{"compound": "breaking of the Ge-Si bond in a cluster model of SiGe, Ge(OH)3-SiH3, on reaction with HF in the aqueous phase", "system": "microsolvated by 3 extra waters, 1 mol/L etchant, associative route", "method": "PBE0-D3(BJ)/SMD//B3LYP-D4", "remark": "this method missed its lab check; the change with temperature is unreliable; ωB97M-V's barriers for Ge and SiGe are far above those from measured etch rates", "lg(k/s⁻¹) per bond from Eyring theory at 80 °C and c(etchant) = 1 mol/L": -12.7}
{"compound": "the aqueous cleavage of the Si-O bond of Si(CH2Cl)(OH)2-OSiH3 (a cluster model of a low-k film or a silane's monolayer) by F⁻", "system": "3 further explicit waters, etchant at 1 mol/L, associative path", "method": "r2SCAN-D4/SMD//B3LYP-D4", "remark": "this method missed its lab check; the change with temperature is unreliable", "lg(k/s⁻¹) per bond from Eyring theory at 80 °C and c(etchant) = 1 mol/L": 3.3}